BaTiO3 (perovskite), single-domain R3m film, (110) orientation, biaxial strain of 0%, a ≤ b in pseudocubic notation, fixed cell at 0 K; DFT-PBEsol (remark: the same calculation in r2SCAN+rVV10 missed its lab check; the cell is polar, so this may be a frozen ferroelectric's response; r2SCAN+rVV10 missed a lab check of how strain shifts anatase's soft mode); induced out-of-plane polarisation at a field of 1 MV/cm, in the softer sense 4.31 μC/cm2; stored energy density at an out-of-plane field of 1 MV/cm in the softer direction 2.26 J/cm³
rutile-type TiO2 with 2 substitutional Al on the Ti sublattice and 1 vacancy on the O sublattice per 8-formula-unit cell, most stable configuration found, (001)-oriented film, +1% in-plane biaxial strain, Cm symmetry, axes of the ideal rutile cell, a ≤ b, monodomain, fixed strain, 0 K; DFT-PBEsol (remark: the same calculation in r2SCAN+rVV10 missed its lab check; r2SCAN+rVV10 missed a lab check of how strain shifts anatase's soft mode; undoped rutile TiO2 comes out much too soft); induced out-of-plane polarisation at a field of 1 MV/cm, in the softer sense 7.44 μC/cm2; stored energy density at an out-of-plane field of 1 MV/cm in the softer direction 3.70 J/cm³
rutile cell of 8 TiO2 formula units in which silicon replaces 1 of the titanium atoms, (110) film clamped to the lattice of SnO2, space group P1, the ideal rutile cell's axes a ≤ b, single domain at 0 K and fixed strain; DFT-PBEsol (remark: the same calculation in r2SCAN+rVV10 missed its lab check; for one orientation of the dopants; the cell is polar, so this may be a frozen ferroelectric's response; r2SCAN+rVV10 missed a lab check of how strain shifts anatase's soft mode; undoped rutile TiO2 comes out much too soft); induced out-of-plane polarisation at a field of 1 MV/cm, in the softer sense 3.09 μC/cm2; stored energy density at an out-of-plane field of 1 MV/cm in the softer direction 1.54 J/cm³
Al/Ta co-substituted rutile TiO2 (1 Al and 1 Ta per 8 f.u., each replacing one Ti), most stable configuration found, (001)-oriented film, -2% in-plane biaxial strain, Cm symmetry, axes of the ideal rutile cell, a ≤ b, monodomain, fixed strain, 0 K; DFT-PBEsol (remark: the same calculation in r2SCAN+rVV10 missed its lab check; the cell is polar, so this may be a frozen ferroelectric's response; r2SCAN+rVV10 missed a lab check of how strain shifts anatase's soft mode; undoped rutile TiO2 comes out much too soft); induced out-of-plane polarisation at a field of 1 MV/cm, in the softer sense 8.93 μC/cm2; stored energy density at an out-of-plane field of 1 MV/cm in the softer direction 4.45 J/cm³